Computed values

## In3GaO6 (Ia-3)
r2SCAN meta-GGA results
atomic volume: 12 Å3/atom

## orthorhombic Ni4Si(131) (Cmmm)
r2SCAN meta-GGA results
WF: 4.6 eV

## orthorhombic TaNbB(151) (Cmcm)
r2SCAN+rVV10 results
surface energy per unit area: 3.5 J/m^2

## LaRuSi3 (I4mm), (110) surface
r2SCAN meta-GGA results
WF: 4.2 eV

## double perovskite lanthanum magnesium titanate
r2SCAN meta-GGA results
ion-clamped dielectric constant (r²SCAN): 4.81

## triclinic PbAu2F8 (P-1)
r2SCAN+rVV10 results
atomic volume: 14 Å3/atom

## tetragonal CuBe2GaSe4 (I-42m)
r2SCAN meta-GGA results
a-axis lattice thermal conductivity at room temperature (r2SCAN, phonon BTE): 17.79 W/(m·K)
lattice thermal conductivity along the b axis at room temperature (BTE, r2SCAN): 17.79 W/(m·K)
lattice thermal conductivity κ_L in the c direction at room temperature from the phonon BTE with the r2SCAN functional: 15.26 W/(m·K)
cutoff MFP giving half of the total lattice thermal conductivity at room temperature by the BTE with the r2SCAN meta-GGA: 175.0 nm
r2SCAN-BTE orientationally averaged lattice thermal conductivity at room temperature in the isotopically pure limit: 17.67 W/(m·K)
relative weight of four-phonon processes in the scattering of heat-conducting phonons at room temperature (r2SCAN Boltzmann transport): 9.2 %

## monoclinic Bi2O2(C4O4) (C2/m)
r2SCAN meta-GGA results
atomic volume: 14 Å3/atom

## monoclinic Mg2In7 (C2/m)
r2SCAN meta-GGA results
mass density: 6.41 g cm⁻³
decomposition energy ΔE_d (compound minus competing phases): 21 meV atom⁻¹
cohesive energy per atom: 2.30 eV atom⁻¹
density of states at the Fermi energy: 0.39 per eV per atom

## tetragonal RbNaO (P4/nmm)
r2SCAN meta-GGA results
atomic volume: 18 Å3/atom

## monoclinic hafnium molybdate (C2/c)
r2SCAN meta-GGA results
electron density-of-states effective mass: 1.96 m_0
m*_DOS,h: 6.21 m_0
minimum CB to CB+1 separation ΔE_min around the CBM: 0.16 eV
effective electron mass m_n* in the direction of lowest mass: 1.25 m_0
largest principal value of the conduction-band effective mass tensor: 2.86 m_0
magnitude of the exchange splitting of the conduction band edge: 0.00 eV

## orthorhombic NdBi3O4Cl4 (Pmm2)
r2SCAN meta-GGA results
bulk modulus B_0: 52 GPa

## tetragonal SrZnBr4(103) (I41/a)
r2SCAN meta-GGA results
ionization potential (IP): 7.4 eV

## La3Al5O12 garnet
AMSET (on r2SCAN's bands) results
μ_e in the photodiode: 19.9 cm² V⁻¹ s⁻¹
hole mobility in the photodiode: 7.9 cm² V⁻¹ s⁻¹

## monoclinic Ag2HgGeSeS3 (Cm)
r2SCAN+rVV10 results
net spin moment: 0.0 μB/atom

## monoclinic Hf3SiO8 (C2)
HSE06 hybrid DFT results
atomic volume: 11 Å3/atom

## Heusler ScNi2Ga
r2SCAN meta-GGA results
electrical resistivity due to phonon scattering at room temperature in the direction of highest conductivity, calculated with r²SCAN: 19.88 μΩ·cm
ρ_ph(300 K) × density: 142.8 μΩ cm g/cm³

## monoclinic LaGaSe2 (Pm)
HSE06 hybrid DFT results
computed band gap E_g: 0.9 eV

## trigonal FeCo3Al2 (P-3m1)
Meep, on r2SCAN results
dense-line contrast of the mask: 97.1 %
two-pitch best-focus delta of the mask: 5.8 nm

## monoclinic BeAl2SiN4 (Pc), temperature: 900, bands: hse06, carriers: holes, doping: 19
AMSET without the carriers' screening of phonons (r2SCAN's bands fitted to HSE06's, with spin-orbit coupling) results
μ_h (AMSET, 900 K): 3 cm² V⁻¹ s⁻¹
AMSET hole mobility along the second-best axis at 900 K: 2 cm² V⁻¹ s⁻¹
relative contribution of polar optical phonons to hole scattering in the pure crystal at 900 K: 91 %
Fröhlich scattering rate for holes in the pristine material at 900 K: 260.3 per ps
μ_p from AMSET at 900 K and 10¹⁹ holes/cm³: 3 cm² V⁻¹ s⁻¹
AMSET-predicted p-type electrical conductivity at a carrier density of 10¹⁹ cm⁻³ and T = 900 K: 4 S/cm

## orthorhombic Sc5Re2C7 (Cmmm)
r2SCAN, from the optical spectrum results
free-carrier plasma frequency ω_p: 2.97 eV

## tetragonal Ag2CdSiTe4 (I-42m), temperature: 300, mass of: Si, mass: 118.7
Boltzmann equation in r2SCAN+rVV10, with Si's mass set to 118.7 results
coherence fraction κ_C/(κ_P + κ_C) at room temperature from r2SCAN BTE calculations with one element's mass modified: 12.37 %
4-phonon to total scattering rate ratio τ_4ph⁻¹/τ_tot⁻¹ for heat-carrying modes with one element's mass rescaled (phonon BTE, r2SCAN, 300 K): 29.5 %
phonon mean free path at 50% cumulative lattice thermal conductivity at room temperature (BTE, r2SCAN, one element's mass changed): 15.4 nm
a-axis lattice thermal conductivity κ_lat at room temperature with mass substitution on one element (r2SCAN, phonon BTE): 0.89 W/(m·K)
r2SCAN lattice thermal conductivity κ_lat in the b direction at room temperature from the Boltzmann transport equation with one element's mass altered: 0.89 W/(m·K)
κ_L along c at room temperature (r2SCAN BTE, mass of one atomic species changed): 0.71 W/(m·K)

## Zr3SnC (Pm-3m), (310) surface
r2SCAN meta-GGA results
surface energy per unit area: 1.6 J/m^2

## orthorhombic Hf4PdCu (Cmmm), gap: HSE06, wavelength: 248, period: 100, width: 30, height: 150
Meep, on PBEsol results
WGP extinction ratio at 248 nm: 31.6 dB
248 nm transmittance as a wire-grid polarizer: 46 %